Calculated properties

Calculations on neutral Zn_Ti in tetragonal ZnTiN2 (zinc titanium nitride) [#122] (40-atom cell, chemical potentials of the pure elements) with MACE-MPA-0+D3(BJ) (machine-learned potential) yield a formation energy of 5.14 eV.
Calculations on neutral V_Ge (site 1 of 2) in monoclinic GeSi2 [#10] (Ge-rich environment, 48 atoms per supercell) with r2SCAN+rVV10 yield a formation energy of 3.77 eV.
With GGA-PBEsol, we obtain for neutral He_i in tetragonal VMnAl2 [#123] (32-atom cell, chemical potentials of the pure elements) (remark: doubtful: the cell isn't fully relaxed) a formation energy of 4.65 eV.
With GGA-PBEsol, we obtain for neutral V_B in tetragonal BaRu2BP [#107] (25-atom cell, chemical potentials of the pure elements) a formation energy of 3.08 eV.
Calculations on a neutral Zr vacancy (8-fold site) in Zr5In3 [P63/mcm] (32-atom cell, Zr-rich) with PET-OMAD-S (machine-learned potential) yield a formation energy of 1.92 eV.
With r2SCAN+SOC, we obtain for a neutral Sn vacancy (site 2 of 3) in Sn3Ge7Si6 [Cm] (32-atom cell, from the pure elements) (remark: doubtful: it includes the strain energy of another functional's geometry) a formation energy of 1.98 eV.
Calculations on a neutral Cs vacancy in Cs2GeAs2 [Ibam] (30-atom cell, from the pure elements) with r2SCAN+rVV10 (remark: doubtful: it includes the strain energy of another functional's geometry) yield a formation energy of 2.38 eV.
Calculations on neutral V_Zr (4-fold site) in tetragonal Zr5TaGe4 [#83] (30-atom cell, chemical potentials of the pure elements) with PET-MAD-S 1.6 (machine-learned potential) yield a formation energy of 2.48 eV.
With HSE, we obtain for a neutral Ga vacancy (next to 1 In and 3 Te) in a sheet of In3Ga3STe5 (60-atom cell, from the pure elements) a formation energy of 2.62 eV.
With r2SCAN-L, we obtain for neutral V_Se (site 1 of 5) in trigonal Ta2W2S3Se5 [#156] (48-atom cell, chemical potentials of the pure elements) (remark: doubtful: it includes the strain energy of another functional's geometry) a formation energy of 3.18 eV.
Calculations on neutral P_i in monoclinic InAl2N2P [#8] (36-atom cell, chemical potentials of the pure elements) with mBEEF (remark: doubtful: it includes the strain energy of another functional's geometry) yield a formation energy of 3.71 eV.
With MACE-MPA-0 (machine-learned potential), we obtain for neutral Rh_Hf in trigonal HfRhGe [#157] (27-atom cell, chemical potentials of the pure elements) a formation energy of 1.08 eV.